DFT results

Calculations on the band of the O-H stretch of hydrogen-bonded OH bonded to Si (the lower in wavenumber of 2 such; one mode per cell) at the reacting site before the step O-Ru(C5H5)(CO)2* + H2O → O-Ru(OH)(CO)2* + CpH (earlier: RuCpEt(CO)2 binds at O-H and loses Et as C2H6) on hydroxylated α-cristobalite SiO<sub>2</sub>(101) (single silanols, 4.9 OH/nm²) (cell area 1.6 nm²) with rev-vdW-DF2 yield a mean length of the stretching bonds of 0.993 Å.